Computed values

compound & space group & theory & largest lasting moment of a d shell in the paramagnet [μB] & largest instantaneous moment of a d shell [μB] & mass enhancement of the quasiparticles \\
\hline
niobium phosphide & Pnma & PBEsol+DMFT & 0.066 & 1.713 & 1.085 \\